First-principles data

Task: estimate the transition-state theory on ωB97M-V//r²SCAN+rVV10 result for the reaction BuSH → SBu* + H* (by S-H scission; BuSH = butanethiol) on HfO$_{2}$($\bar{1}$11) (monoclinic, hydroxylated, terminal OH 2.3/nm², bridging OH 2.3/nm²) (1.31 nm² surface unit cell, gas-phase pressure of 10 Pa) (remark: r2SCAN+rVV10 missed its lab check on sticking probabilities; the product can fall back, so it assumes a further step that takes 1 s; with estimated vibrations).
Answer: log10 of the net turnover frequency in s⁻¹ at 150 °C, neglecting competing reactions -1.1, log10 of the net turnover frequency in s⁻¹ at 250 °C, neglecting competing reactions -3.2, log10 of the net turnover frequency in s⁻¹ at 350 °C, neglecting competing reactions -5.0 and log10 of the net turnover frequency in s⁻¹ at 450 °C, neglecting competing reactions -6.3

Task: estimate the optB88-vdW//r²SCAN+rVV10 result for the reaction W(CO)6 → W(CO)5* + CO* at a full inhibitor layer of butanethiol (bound by BuSH → C4H9S* + ½ H2; 6.1 per nm²), less one molecule per cell, on pristine W(110) (1.48 nm² surface unit cell) (remark: not checked against measurements; a structure isn't fully relaxed; the reference layer relaxed to a lower form; the top may be a constrained point on the way into the layer; the true top may be higher).
Answer: apparent barrier (transition state vs. separated reactants) 2.19 eV and transition-state energy difference between the inhibited and uninhibited surfaces (inhibited − uninhibited, each at its best site) 6.43 eV

Task: estimate the HSE06-D3(BJ)//r²SCAN+rVV10 result for the reaction O-H* + Cu(dmap)2 → O-Cu(dmap)* + Hdmap (Cu(dmap)2 = bis(1-dimethylamino-2-propoxo)copper) at a full inhibitor layer of (dimethylamino)trimethylsilane (bound by SiMe3(NMe2) + H* → SiC3H9* + C2H7N; 2.8 per nm²), less one molecule per cell, on a-SiO$_{2}$ with an OH site density of 4.1 sites/nm² (1.45 nm² surface unit cell) (remark: not checked against measurements; one patch of a glass that a learned potential made; the slab has a lower form).
Answer: ΔE, separated reactants → separated products 0.21 eV

Q: What does r²SCAN+rVV10 give for bis(N,N'-diisopropylacetamidinato)cobalt adsorbed on pristine Cu(111) (1.48 nm² surface unit cell) (remark: a lower, reacted state exists; the adsorbed molecule has a nearly broken bond)?
A: The molecular ΔE$_{ads}$ (negative for binding) is -2.05 eV.

Task: estimate the transition-state theory on r²SCAN+rVV10 result for HfCl4 adsorbed on a full inhibitor layer of benzenethiol (bound by PhSH → C6H5S* + ½ H2; 1.9 per nm²), less one molecule per cell, on pristine Ru(0001) (1.57 nm² surface unit cell, gas-phase pressure of 10 Pa) (remark: not checked against measurements; with estimated vibrations).
Answer: log10 of the equilibrium site occupancy (fraction of sites) by the intact molecule at 250 °C, neglecting reactions 0.0

Q: What does transition-state theory on optB88-vdW//r²SCAN+rVV10 give for the reaction O-[C4H12NSi]* + Mo(NtBu)2(NMe2)2 → O-Mo(NtBu)2(NMe2)* + [C4H12NSi]NMe2 (Mo(NtBu)2(NMe2)2 = bis(tert-butylimido)bis(dimethylamido)molybdenum) at a full inhibitor layer of bis(dimethylamino)dimethylsilane (bound by SiMe2(NMe2)2 + H* → SiC4H12N* + C2H7N; 1.8 per nm²), less one molecule per cell, on amorphous Al2O3 with 7.2 OH per nm² (1.11 nm² cell, gas at 10 Pa) (remark: not checked against measurements; an unconfirmed saddle; crowded by its periodic images; one patch of a glass that a learned potential made; other bonds change too; the slab has a lower form; with estimated vibrations)?
A: The log10 of the net turnover frequency in s⁻¹ at 150 °C, neglecting competing reactions is -11.2, the log10 of the net turnover frequency in s⁻¹ at 250 °C, neglecting competing reactions is -8.3 and the log10 of the net turnover frequency in s⁻¹ at 350 °C, neglecting competing reactions is -7.9.

Q: What does rev-vdW-DF2//r²SCAN+rVV10 give for H2 adsorbed on AlN(0001), with NH2 on three in four of the top Al atoms and NH3 on the rest, carrying the product of N-H* + MoO2Br2 → N-MoO2Br* + HBr (1.00 nm² cell) (remark: not checked against measurements; the polar slab has an unscreened field; the precursor's own reaction is doubtful)?
A: The molecular ΔE$_{ads}$ (negative for binding) is -0.08 eV.

Q: What does rev-vdW-DF2//r²SCAN+rVV10 give for the reaction AlHMe2 → C2H6Al* + H* (by C-H scission, on the surface's metal atoms; AlHMe2 = hydridodimethylaluminium) at a full inhibitor layer of butanethiol (bound by BuSH → C4H9S* + ½ H2; 5.6 per nm²) on clean TiN(100) surface (1.78 nm² surface unit cell) (remark: not checked against measurements; other bonds change too; the inhibitors move aside, over an unknown barrier; the reference layer relaxed to a lower form)?
A: The ΔE, separated reactants → adsorbed products is 1.25 eV.

Q: What does rev-vdW-DF2//r²SCAN+rVV10 give for the reaction MoH2(C5H5)* + H2 → MoH3(C5H5)* + H* (with that H on an atom that held the fragment) on amorphous Si3N4 with 4.3 NH2 and 4.3 NH per nm², carrying the product of N-H* + MoCp2H2 → N-MoH2(C5H5)* + CpH (1.16 nm² cell) (remark: not checked against measurements; its edge-sharing tetrahedra may be unusually reactive; one patch of a glass that a learned potential made; the slab has a lower form)?
A: The apparent barrier (transition state vs. separated reactants) is 0.57 eV and the ΔE, separated reactants → adsorbed products is -0.03 eV.

Q: What does transition-state theory on HSE06-D3(BJ)//r²SCAN+rVV10 give for the reaction Mo(cht)(CO)2* + H2 → Mo(cht)(CO)2(H2) (which leaves the surface) on Mo(cht)(CO)$_{2}$*-decorated amorphous Ta$_{2}$O$_{5}$ (4.7 OH per nm²), made by Mo(cht)(CO)$_{3}$ → Mo(cht)(CO)$_{2}$* + CO (1.27 nm² surface unit cell, gas-phase pressure of 10 Pa) (remark: not checked against measurements; one patch of a glass that a learned potential made; the slab has a lower form)?
A: The log10 of the net turnover frequency in s⁻¹ at 150 °C, neglecting competing reactions is -8.2, the log10 of the net turnover frequency in s⁻¹ at 250 °C, neglecting competing reactions is -4.8, the log10 of the net turnover frequency in s⁻¹ at 350 °C, neglecting competing reactions is -2.7 and the log10 of the net turnover frequency in s⁻¹ at 450 °C, neglecting competing reactions is -1.5.

Q: What does transition-state theory on r²SCAN+rVV10 give for the reaction O-H* + MoO2Cl2 → O-MoO2Cl* + HCl at a full inhibitor layer of trimethoxy(propyl)silane (bound by Si(nPr)(OMe)3 + H* → SiC5H13O2* + CH4O; 2.0 per nm²), less one molecule per cell, on OH-terminated a-WO$_{3}$ (4.1 OH/nm²) as a model for tungsten native oxide (1.46 nm² surface unit cell, gas-phase pressure of 10 Pa) (remark: not checked against measurements; from a constrained structure, not a true saddle; one patch of a glass that a learned potential made; with estimated vibrations)?
A: The Arrhenius activation energy at 400 °C, relative to the adsorbed state is 0.44 eV, the lg(A/s⁻¹) for the forward reaction of the adsorbed reactant, T = 400 °C is 13.2, the log10(k/s⁻¹) from the adsorbed state at 400 °C is 10.0, the log10 of the reverse rate constant in s⁻¹ at 400 °C is 12.0 and the log10 γ (γ = reaction probability per collision) at 400 °C is -1.5.

Q: What does r²SCAN+rVV10 give for the reaction [C4H9S]* + Si(NCO)4 → NCO* + [C4H9S]Si(NCO)3 at a full inhibitor layer of butanethiol (bound by BuSH → C4H9S* + ½ H2; 5.9 per nm²) on pristine Mo(110) (1.54 nm² surface unit cell) (remark: not checked against measurements; the top may be a constrained point on the way into the layer)?
A: The apparent barrier (transition state vs. separated reactants) is 1.89 eV.

Task: estimate the transition-state theory on rev-vdW-DF2//r²SCAN+rVV10 result for the reaction O-H* + MoCl5 → O-MoCl4* + HCl at a full inhibitor layer of butanal (bound by butanal + H* → C4H9O*; 3.0 per nm²), less one molecule per cell, on hydroxylated m-ZrO$_{2}$($\bar{1}$11) surface (4.5 bridging OH/nm²) (1.33 nm² surface unit cell, gas-phase pressure of 10 Pa) (remark: not checked against measurements; with estimated vibrations).
Answer: log10(k/s⁻¹) from the adsorbed state at 400 °C 8.9

Task: estimate the transition-state theory on HSE06-D3(BJ)//r²SCAN+rVV10 result for the reaction [C4H9S]* + HfCl4 → Cl* + [C4H9S]HfCl3 at a full inhibitor layer of butanethiol (bound by BuSH + NH2* → C4H9S* + NH3; 3.4 per nm²) on (2×1)-reconstructed Si(100) with each dimer capped by one NH$_{2}$ and one H (NH$_{2}$ groups all on the same side of the row) (1.18 nm² surface unit cell, gas-phase pressure of 10 Pa) (remark: not checked against measurements; an unconfirmed saddle; the separated products may be too high; with estimated vibrations).
Answer: log10 of the net turnover frequency in s⁻¹ at 150 °C, neglecting competing reactions -4.7, log10 of the net turnover frequency in s⁻¹ at 250 °C, neglecting competing reactions -3.7 and log10 of the net turnover frequency in s⁻¹ at 350 °C, neglecting competing reactions -3.1

Task: estimate the optB88-vdW//r²SCAN+rVV10 result for the reaction Ta(NMe2)5 → Ta(NMe2)4* + NMe2* (Ta(NMe2)5 = pentakis(dimethylamido)tantalum) on bare TaN(100), cubic phase, distorted (1.54 nm² surface unit cell) (remark: r2SCAN+rVV10 missed its lab check on barriers; a higher saddle may lie on the way; a structure isn't fully relaxed; its electronic state is in doubt; the ideal slab's distortion is peculiar to this cell; the saddle covers only part of the step; the saddle may be that of another motion).
Answer: apparent barrier (transition state vs. separated reactants) -2.34 eV and largest step barrier relative to a minimum on the path 1.88 eV